AgRuSnZn [F-43m], with the lattice vectors of RuRhZnSn | HSE06 hybrid DFT | density of states N(E) averaged over approximately E<sub>F</sub> ± 0.2 eV 0.417 states/eV per atom | Fermi-surface average of v<sub>F</sub> 7.549 10⁵ m/s
CuAl2-type NiTa<sub>2</sub> | r2SCAN+rVV10 | density of states N(E) averaged over approximately E<sub>F</sub> ± 0.2 eV 0.869 states/eV per atom
Au<sub>2</sub>Co<sub>4</sub>MgMnN<sub>2</sub> [I4/mmm] | DFT (PBEsol) | density of states N(E) averaged over approximately E<sub>F</sub> ± 0.2 eV 0.828 states/eV per atom | spin polarization ratio near the Fermi energy -39.09 % | G<sub>H</sub> 87.26 GPa | isotropic Young's modulus in the Voigt–Reuss–Hill (VRH) scheme 228.4 GPa | elastic constant C<sub>11</sub> 369.6 GPa | elastic constant C<sub>12</sub> 148.4 GPa
CdPt<sub>2</sub> [P-3m1] | DFT (PBEsol) | density of states N(E) averaged over approximately E<sub>F</sub> ± 0.2 eV 0.536 states/eV per atom | Fermi-surface average of v<sub>F</sub> 6.156 10⁵ m/s | isotropically averaged Drude plasma energy 6.316 eV | ab-plane unscreened plasma frequency 7.058 eV | c-axis unscreened plasma energy 4.475 eV | ρ<sub>0λ</sub> averaged over transport directions 8.765 10⁻¹⁶ Ω m²
Hf<sub>2</sub>Se<sub>3</sub>Te<sub>3</sub>Ti [P3m1] | WC | density of states N(E) averaged over approximately E<sub>F</sub> ± 0.2 eV 0.292 states/eV per atom
NiSc [Cmcm] | DFT (PBEsol) | density of states N(E) averaged over approximately E<sub>F</sub> ± 0.2 eV 0.752 states/eV per atom | Fermi-surface average of v<sub>F</sub> 3.314 10⁵ m/s | G<sub>H</sub> 33.36 GPa | isotropic Young's modulus in the Voigt–Reuss–Hill (VRH) scheme 90.45 GPa | ν (Hill average) 0.356 | polycrystalline longitudinal elastic wave velocity v<sub>l</sub> 5.249 km/s
Ag<sub>2</sub>V [Cmcm] | HSE06 hybrid DFT (remark: not the ground state; doubtful: the cell isn't fully relaxed) | density of states N(E) averaged over approximately E<sub>F</sub> ± 0.2 eV 0.312 states/eV per atom | spin polarization ratio near the Fermi energy -28.73 % | maximum site-projected spin moment 2.745 μB
copper germanium telluride [Imm2], +2% (010) biaxial strain, out-of-plane dimension fixed | r2SCAN+SOC | density of states N(E) averaged over approximately E<sub>F</sub> ± 0.2 eV 0.168 states/eV per atom | total energy per atom referenced to zero strain 8.227 meV atom⁻¹ | avg. in-plane stress (+ = tension) 2.330 GPa
WTiRh6 [P-6m2] | vdW-DF2 | density of states N(E) averaged over approximately E<sub>F</sub> ± 0.2 eV 0.721 states/eV per atom
CCr<sub>2</sub>Ga<sub>2</sub>Y [P4/mmm] | HSE06 hybrid DFT | density of states N(E) averaged over approximately E<sub>F</sub> ± 0.2 eV 0.251 states/eV per atom | spin polarization ratio near the Fermi energy 2.98 % | G<sub>H</sub> 96.34 GPa | isotropic Young's modulus in the Voigt–Reuss–Hill (VRH) scheme 229.5 GPa | elastic constant C<sub>11</sub> 298.4 GPa | elastic constant C<sub>12</sub> 72.13 GPa
AgAlMg [Cmcm], with the lattice vectors of MgCuAl | GAM (remark: doubtful: it relaxed to a cell whose proportions differ from the given one's by over 8%) | density of states N(E) averaged over approximately E<sub>F</sub> ± 0.2 eV 0.331 states/eV per atom
C<sub>2</sub>TaV<sub>2</sub> [R-3m] | vdW-DF3-opt1 | density of states N(E) averaged over approximately E<sub>F</sub> ± 0.2 eV 0.518 states/eV per atom
ScPd4ZnGa2 [P4/mmm] | HSE06 hybrid DFT | density of states N(E) averaged over approximately E<sub>F</sub> ± 0.2 eV 0.375 states/eV per atom | G<sub>H</sub> 37.07 GPa | isotropic Young's modulus in the Voigt–Reuss–Hill (VRH) scheme 102.4 GPa | elastic constant C<sub>11</sub> 215.3 GPa | elastic constant C<sub>12</sub> 86.88 GPa | elastic constant C<sub>13</sub> 128.6 GPa
Al<sub>2</sub>GaTa [I4/mmm] | r2SCAN-L | density of states N(E) averaged over approximately E<sub>F</sub> ± 0.2 eV 0.132 states/eV per atom
Ge<sub>4</sub>MoNb [C2/m] | LDA (VWN) | density of states N(E) averaged over approximately E<sub>F</sub> ± 0.2 eV 0.323 states/eV per atom
AgAl<sub>3</sub>Ti<sub>2</sub> [Cmmm] | r2SCAN+SOC | density of states N(E) averaged over approximately E<sub>F</sub> ± 0.2 eV 0.480 states/eV per atom